Calculated properties

Q: What does LDA give for the (112̄0) face of In₄NP₂As (space group R3m) (t_film = 10.2 Å)?
A: The electron affinity is 4.68 eV.

Task: estimate the PBE0@PBE result for the (110) surface of InAl2N3 (space group Cmc21) (4.9 Å film).
Answer: electron affinity 3.38 eV